Formula; System; Theory; Remark; Effective Hubbard correlation energy U of the defect at charge +1 [eV]
interstitial O near the interface of SiO2 on the polar faces of 4H-SiC (model 3); 5.6 Å into the 4H-SiC from interface 1, the Si face, (0001), of 4H-SiC against SiO2, bonded to 1 C + 2 Si at charge +2, bonded to 4 Si at charge -2; HISS; "one site in one model; its depth differs with its charge; the same calculation in HSE06 missed its lab check"; 0.81